With r²SCAN+SOC, we obtain for the (110) surface of Fr3Bi (Fm-3m) (13.3 Å film) (remark: doubtful) an average DOS within approximately ±0.2 eV of the Fermi level of 0.524 states/eV per atom.
With r²SCAN+D3(BJ), we obtain for AgInSe2 (R3m, No. 160) an average DOS within approximately ±0.2 eV of the Fermi level of 0.151 states/eV per atom and a Fermi-surface average of vF of 2.899 10⁵ m/s.